{"formula": "Fe3IrSi4", "sg": "R3, no. 146", "case": "Al(Si) defect (next to 6 Fe, 1 Ir and 6 Si), 1 of 16 replaced", "xc": "r2SCAN", "cell parameter a [angstrom]": 6.413, "c [angstrom]": 7.885, "relative change in volume per atom [%]": 0.970}
{"formula": "Zr3CuAl3Ge2", "sg": "P-62m, no. 189", "case": "Ga(Ge) defect, 1 of 6 replaced", "xc": "r2SCAN", "DOS near E_F (about ±0.4 eV) [states/eV per atom]": 0.338}
{"formula": "In2BiTe", "sg": "Cmcm", "case": "(001) surface, 6.1 Å film", "xc": "r2SCAN+D4", "surface energy per unit area [J m⁻²]": 0.3}
{"formula": "La2RhPtP2", "sg": "P-6m2", "case": "(11-20) surface, 4.1 Å film", "xc": "PBEsol", "surface energy per unit area [J m⁻²]": 1.4}
{"formula": "(001) Sr8Ca surface", "sg": "I4/mmm, no. 139", "case": "thickness t = 11.8 Å", "xc": "BLYP", "vacuum work function [eV]": 0.6}
{"formula": "BiAlF6", "sg": "R-3, no. 148", "case": "Hf(Bi) defect, 1 of 4 replaced", "xc": "r2SCAN", "cell parameter a [angstrom]": 5.295, "c [angstrom]": 14.46, "avg. dopant–NN distance (6 neighbors) [angstrom]": 2.004, "relative change in volume per atom [%]": 5.693}
{"formula": "Ni2AuSn", "sg": "I4/mmm, no. 139", "xc": "PBEsol", "cell parameter a [angstrom]": 5.803, "c [angstrom]": 6.769}
{"formula": "(11-20) BeZn2SeTe2 surface", "sg": "P3m1, no. 156", "case": "thickness t = 4.1 Å", "xc": "HSE06", "E_vac − E_VBM [eV]": 6.2}
{"formula": "mitrofanovite Pt3Te4", "case": "Se(Te) defect (site 1 of 2), 1 of 16 replaced", "xc": "HSE06", "DOS near E_F (about ±0.4 eV) [states/eV per atom]": 0.272}
{"formula": "Mg2Cd2Zn4AsTe7", "sg": "P1", "case": "close pair", "xc": "PBEsol", "remark": "doubtful", "net spin magnetisation per cell [μB]": 0.169, "maximum spin magnetic moment on a single atom [μB]": 0.014, "pair interaction energy (negative = attractive) [eV]": 0.006}
{"formula": "RbK3Na2As2", "sg": "P3m1", "case": "(11-20) surface, 13.3 Å film", "xc": "HISS", "E_vac − E_VBM [eV]": 2.9}
{"formula": "(001) Sc2ZnN surface", "sg": "Cmcm, no. 63", "case": "thickness t = 8.8 Å", "xc": "r2SCAN", "DOS near E_F (about ±0.2 eV) [states/eV per atom]": 0.691}